Crystal; Symmetry; System; Functional; Remark; Highest phonon wavenumber at q = 0 (without LO–TO splitting) [cm-1]
manganese(II) orthovanadate (Mn3V2O8); P-1; fixed Zn3V2O8 cell; DFT-HSE06; without LO-TO splitting; 914